{"formula": "surface reaction cyclo[CH(SiH2)CHCHCHCH](ads) → Cp(ads) + SiH2(ads) on Si-terminated TiSi(210) (b < c < a setting)", "xc": "rev-vdW-DF2", "remark": "this method missed its lab check; the saddle is mainly another motion than the bond's breaking", "activation barrier relative to the adsorbed reactant [eV]": 0.49}
{"formula": "decomposition of adsorbed CCHCHCH(O)CC to adsorbed CCHCHCHO and adsorbed C2 on the Mo(321) surface", "xc": "r2SCAN+rVV10//rev-vdW-DF2", "remark": "the same calculation in rev-vdW-DF2 missed its lab check; the barrier may be too low, as DFT didn't follow the whole path", "activation barrier relative to the adsorbed reactant [eV]": 0.43}
{"formula": "decomposition of adsorbed CF3C(O)2CHC(CF3)O to adsorbed CHC(CF3)O and adsorbed CF3C(O)O on the Cu(111) surface", "xc": "optB88-vdW//rev-vdW-DF2", "remark": "the same calculation in rev-vdW-DF2 missed its lab check", "activation barrier relative to the adsorbed reactant [eV]": 0.75}
{"formula": "the reaction Ni(CH2CHCH2)* → Ni(CH2CHCH)* + H* on Al/Ni-terminated NiAl(110)", "xc": "rev-vdW-DF2", "remark": "this method missed its lab check", "activation barrier relative to the adsorbed reactant [eV]": 1.24}
{"formula": "reaction Cu(C2H5)* → Cu* + C2H5* on Al-terminated θ-CuAl2(001)", "xc": "RPBE//rev-vdW-DF2", "activation barrier relative to the adsorbed reactant [eV]": 0.42}
{"formula": "the reaction AlH2F* → AlHF* + H* on Al-terminated RuAl(100)", "xc": "RPBE//rev-vdW-DF2", "activation barrier relative to the adsorbed reactant [eV]": 1.02, "ETS − E(gas-phase reactant) [eV]": -0.88}
{"formula": "the reaction TiCp(NH)Cl2* → Ti(HCl)CpNCl* on N/Ti-terminated TiN(100)", "xc": "rev-vdW-DF2", "remark": "this method missed its lab check; only an estimate, as no saddle converged; the top lies below the separated reactants or products", "activation barrier relative to the adsorbed reactant [eV]": 2.39}
{"formula": "loss of one H atom from adsorbed BH2OH to the Ru(0001) surface, leaving BHOH* and H*", "xc": "r2SCAN+rVV10//rev-vdW-DF2", "remark": "the same calculation in rev-vdW-DF2 missed its lab check", "activation barrier relative to the adsorbed reactant [eV]": 0.07, "ETS − E(gas-phase reactant) [eV]": -2.43}
{"formula": "the reaction CCHC* → CHC* + C* on Rh(211)", "xc": "RPBE//rev-vdW-DF2", "activation barrier relative to the adsorbed reactant [eV]": 1.16}
{"formula": "reaction Mo(C6H6)2* → Mo(cyclo[CCHCHCHCHCH])(C6H6)* + H* on Si-terminated hexagonal MoSi2(10-11)", "xc": "RPBE//rev-vdW-DF2", "activation barrier relative to the adsorbed reactant [eV]": 1.83, "ETS − E(gas-phase reactant) [eV]": 1.60}
{"formula": "reaction Co(tmeda)* → Co* + tmeda* on Si-terminated CoSi2(111) precovered with 16.1 Si per nm²", "case": "1.12 nm² cell, tmeda: tetramethylethylenediamine", "xc": "rev-vdW-DF2", "remark": "this method missed its lab check on clean surfaces' barriers", "activation barrier relative to the adsorbed reactant [eV]": 1.13, "transition-state energy relative to the separately adsorbed products [eV]": 0.49, "transition-state energy relative to that on the clean surface, both referenced to the gas phase [eV]": 1.18}
{"formula": "reaction Rh(cyclo[CCHCHCHCH])* → Rh* + cyclo[CCHCHCHCH]* on Si-terminated MnP-type RhSi(011) (axes b < a < c)", "xc": "rev-vdW-DF2", "remark": "this method missed its lab check; the saddle has no imaginary mode on a rigid slab", "activation barrier relative to the adsorbed reactant [eV]": 1.65}
{"formula": "CH3CCHCCH2(ads) → CH3CCHCCH(ads) + H(ads) on Si-terminated NiSi2(111)", "xc": "optB88-vdW//rev-vdW-DF2", "remark": "the same calculation in rev-vdW-DF2 missed its lab check", "activation barrier relative to the adsorbed reactant [eV]": 1.36}
{"formula": "cleavage of adsorbed cyclo[CH(SiI2)CHCHCHCH] into adsorbed cyclopentadienyl and adsorbed SiI2 on the mixed Ni/Si-terminated NiSi(111) surface", "xc": "optB88-vdW//rev-vdW-DF2", "remark": "the same calculation in rev-vdW-DF2 missed its lab check", "activation barrier relative to the adsorbed reactant [eV]": 0.54}
{"formula": "loss of one H atom from adsorbed CH3CH2CHCH2 to the Ir(111) surface, leaving CH3CHCHCH2* and H*", "xc": "optB88-vdW//rev-vdW-DF2", "remark": "the same calculation in rev-vdW-DF2 missed its lab check", "activation barrier relative to the adsorbed reactant [eV]": 0.56, "ETS − E(gas-phase reactant) [eV]": -0.85}
{"formula": "Al–amidinate cleavage in adsorbed [MeC(NMe)2]AlI yielding surface-bound AlI and MeC(NMe)2 fragments on Al/Sc-terminated Al3Sc(111)", "case": "Me-amd: N,N'-dimethylacetamidinate", "xc": "rev-vdW-DF2", "remark": "this method missed its lab check; DFT didn't follow the whole path", "activation barrier relative to the adsorbed reactant [eV]": 0.49}
{"formula": "dissociation of adsorbed AlH2(CH2CHCH2) into adsorbed AlH(CH2CHCH2) and H on the Al/Rh-terminated RhAl(110) surface", "xc": "rev-vdW-DF2", "remark": "this method missed its lab check", "activation barrier relative to the adsorbed reactant [eV]": 0.02, "ETS − E(gas-phase reactant) [eV]": -3.21}
{"formula": "the reaction AlH2(Me-amd)* → AlH(Me-amd)* + H* on Al/Co-terminated CoAl(110)", "case": "Me-amd: N,N'-dimethylacetamidinate", "xc": "optB88-vdW//rev-vdW-DF2", "remark": "the same calculation in rev-vdW-DF2 missed its lab check", "activation barrier relative to the adsorbed reactant [eV]": 0.04, "ETS − E(gas-phase reactant) [eV]": -3.54}
{"formula": "the reaction Al(CH3CH(CH2)CH3)F2* → AlF2* + CH3CH(CH2)CH3* on Al-terminated γ-TiAl(110)", "xc": "RPBE//rev-vdW-DF2", "activation barrier relative to the adsorbed reactant [eV]": 0.58, "ETS − E(gas-phase reactant) [eV]": -0.58}
{"formula": "loss of one O atom from adsorbed CF2O to the Co(0001) surface, leaving CF2* and O*", "xc": "rev-vdW-DF2", "remark": "this method missed its lab check", "activation barrier relative to the adsorbed reactant [eV]": 0.64, "ETS − E(gas-phase reactant) [eV]": 0.14}
{"formula": "the reaction OH* → H* + O* on Mo/N-terminated β-Mo2N(001)", "xc": "rev-vdW-DF2", "remark": "this method missed its lab check", "activation barrier relative to the adsorbed reactant [eV]": 0.78}
{"formula": "the reaction TiF2* → TiF* + F* on Si/Ti-terminated C54-TiSi2(131) (axes a < b < c)", "xc": "rev-vdW-DF2", "remark": "this method missed its lab check; the saddle has no imaginary mode on a rigid slab; the surface itself rearranges", "activation barrier relative to the adsorbed reactant [eV]": 1.18}
{"formula": "decomposition Si3H8* → SiH3SiH2SiH2* + H* over Si-terminated PtSi(011), indexed with b < a < c", "xc": "optB88-vdW//rev-vdW-DF2", "remark": "the same calculation in rev-vdW-DF2 missed its lab check", "activation barrier relative to the adsorbed reactant [eV]": 0.37, "ETS − E(gas-phase reactant) [eV]": -0.22}
{"formula": "dissociation of adsorbed Hf(NH)Br into adsorbed HfNBr and H on the Hf/N-terminated HfN(100) surface", "xc": "optB88-vdW//rev-vdW-DF2", "remark": "the same calculation in rev-vdW-DF2 missed its lab check; the program warned about an electronic state; the barrier may be too low, as DFT didn't follow the whole path", "activation barrier relative to the adsorbed reactant [eV]": 1.14}
{"formula": "HCN(ads) → CN(ads) + H(ads) on Si-terminated Mo3Si(110)", "xc": "optB88-vdW//rev-vdW-DF2", "remark": "the same calculation in rev-vdW-DF2 missed its lab check", "activation barrier relative to the adsorbed reactant [eV]": 0.95, "ETS − E(gas-phase reactant) [eV]": -0.49}
{"formula": "dissociation of adsorbed BN into adsorbed B and N on Al-terminated Al3Ta(110)", "xc": "RPBE//rev-vdW-DF2", "activation barrier relative to the adsorbed reactant [eV]": 2.00}
{"formula": "the reaction SiCl3F* → SiCl2F* + Cl* on Si-terminated IrSi(011) (axes b < a < c)", "xc": "r2SCAN+rVV10//rev-vdW-DF2", "remark": "the same calculation in rev-vdW-DF2 missed its lab check", "activation barrier relative to the adsorbed reactant [eV]": 0.72, "ETS − E(gas-phase reactant) [eV]": 0.22}
{"formula": "decomposition of adsorbed W(CO)5 to adsorbed W(CO)4 and adsorbed CO on the W(110) surface", "xc": "r2SCAN+rVV10//rev-vdW-DF2", "remark": "the same calculation in rev-vdW-DF2 missed its lab check", "activation barrier relative to the adsorbed reactant [eV]": 0.26}